First-principles data

## gaseous HfCl4(AsH3)⁺, doublet, cation of: (arsine)tetrachlorohafnium
ωB97X-D3(BJ) results
largest Cl-Hf-Cl angle: 114 degrees

## gaseous Hf(tBu)Cl3⁺, doublet, cation of: (tert-butyl)trichlorohafnium
ωB97X-D3(BJ) results
largest Cl-Hf-Cl angle: 112 degrees